Within r²SCAN+rVV10, Sr₆TiMnSn₂O₁₄ (space group Amm2) (remark: doubtful: it includes the strain energy of another functional's geometry) is found to have an E_mix (ref. Sr₃MnSnO₇ and Sr₃TiSnO₇, both I4mm) of -7.563 meV/atom.